Computed values

vanadium germanide VGe<sub>2</sub> (#139)
functional: HSE06
remark: without LO-TO splitting
highest zone-center phonon: 257 cm-1